{"formula": "three-step thermal Rh ALD on Rh(111) (Rh(Me-amd)(CO)2 → CH3CH2I → H2)", "case": "doses: 10 Pa for 2 s then 100 Pa for 10 s then 100 Pa for 10 s, with 5 s purges, Me-amd: N,N'-dimethylacetamidinate", "xc": "a mean-field microkinetic model on RPBE//rev-vdW-DF2 (worse than guessing on published processes)", "remark": "this model missed its lab check; the model has no sink for the precursor's carbon, so any that stays limits growth; self-limited growth, with solid C favoured; growth that counts as self-limited may still rise with the dose", "net Rh growth per cycle (400 °C) [atoms/nm²]": 29}
{"formula": "thermal ALD of RhSi on Si-terminated MnP-type RhSi(011) (axes b < a < c) from Rh(Me-amd)(CO)2, then SiH2Cl2", "case": "doses: 10 Pa for 2 s then 100 Pa for 10 s, with 5 s purges, Me-amd: N,N'-dimethylacetamidinate", "xc": "a mean-field microkinetic model on optB88-vdW//rev-vdW-DF2 (worse than guessing on published processes)", "remark": "this model missed its lab check; growth from the precursor alone may be false; the precursor already loosens a ligand as it lands; the model has no sink for the precursor's carbon, so any that stays limits growth; some by-products' volatility is assumed; unlimited, CVD-like growth from an endless supply of gas, off the film's composition, with solid C favoured", "net Rh growth per cycle (200 °C) [atoms/nm²]": 4.8, "net Si growth per cycle (200 °C) [atoms/nm²]": 0.059, "net Rh growth per cycle (300 °C) [atoms/nm²]": 660, "net Si growth per cycle (300 °C) [atoms/nm²]": 2.3, "net Rh growth per cycle (400 °C) [atoms/nm²]": 23000, "net Si growth per cycle (400 °C) [atoms/nm²]": 12}